Calculated properties

orthorhombic O₅TaV [No. 31], (100) surface, film thickness 9.4 Å | PET-MAD-S 1.6 (machine-learned potential) | surface energy 0.7 J/m²
cubic Laves phase Cu₂Mg, neutral Cu vacancy, 24-atom simulation cell, Cu-rich chemical potentials | PBEsol | defect formation enthalpy ΔHf 1.2 eV